Calculated properties

We ran r2SCAN on a neutral oxygen vacancy (next to 1 P) in stillwellite-type lead borophosphate (24-atom host supercell) and found that its calculated widest DOS gap near the Fermi level E_F is 3.878 eV and its calculated HOMO-LUMO gap is 3.878 eV.

When Cs2RbInI4 (P2/m) is calculated with HSEsol, the calculated widest DOS gap near the Fermi level E_F is 3.618 eV and the calculated HOMO-LUMO gap is 3.618 eV.

When a monoclinic PbSnSSe(010) slab (Cm, No. 8) (10.6 Å thick film) is calculated with GAM, the ionization potential is 4.8 eV.

We ran optB88-vdW on neutral interstitial boron in tetragonal HfCuAl5 (P4/mmm, No. 123) (28-atom simulation cell, with respect to the elemental phases) (remark: doubtful: it includes the strain energy of another functional's geometry) and found that its E_f is 1.1 eV.